Simulation summary

With r²SCAN, we obtain for NaZn2(HPO4)(PO4) [P-1] a Zn 3d electron count per atom (filled states) of 9.9, an occupied Zn 3d band center relative to the valence band maximum of -3.81 eV, a H 1s electron count per atom (filled states) of 0.4, an occupied H 1s band center relative to the valence band maximum of -7.69 eV, a P 3p electron count per atom (filled states) of 1.1 and an occupied P 3p band center relative to the valence band maximum of -5.07 eV.

With r²SCAN, we obtain for Ga<sub>6</sub>ZnSr<sub>5</sub>S<sub>15</sub> [Ama2] an E_above_hull of 28 meV per atom, an E<sub>coh</sub> per atom of 4.14 eV atom⁻¹ and a mass density of 3.65 g/cm3.